DFT results

According to HSE06, beryllium zinc sulfide (BeZnS2) (P-4m2) ([001] axis strained by +3%, remaining dimensions unchanged) has a calculated band gap of 4.09 eV.